Calculations on Ru1 Se1 Te1 Zr6 (space group P6̄, hexagonal) with r2SCAN yield a bulk elastic modulus of 123 GPa.

With MACE-MPA-0 (machine-learned potential), we obtain for Hf1 N4 Sc4 (space group R3̄m, rhombohedral) a bulk elastic modulus of 168 GPa.

With SevenNet-0 (machine-learned potential), we obtain for Pb1 Sn1 Ta6 (space group F4₁32, cubic) a bulk elastic modulus of 184 GPa.

Calculations on Ba8 Pd2 Pt3 (space group C2/m, monoclinic) with PET-OMAD-S (machine-learned potential) yield a bulk elastic modulus of 26 GPa.